Computed values

We ran PBEsol on PdNi3Si8 [Cmmm, No. 65] and found that its DOS within ~0.4 eV of EF is 0.298 states/eV per atom.